Calculated properties

1. rhombohedral Sb2Te3 [#166], substitutional strontium impurity at the antimony site: hybrid DFT (HSE06) (remark: this method missed its lab check) highest stable charge state 0.00 e, q_min (lowest stable charge state) -1 e
2. Zr_Mo with adjacent adsorbed H in monolayer 2H-MoTe2 without substrate: hybrid DFT (HSE06) (remark: the same atoms are lower as another defect; the spin is unsure; such sites, shapes and spins missed their lab check) N_↑ − N_↓ (q = +1) 2 μB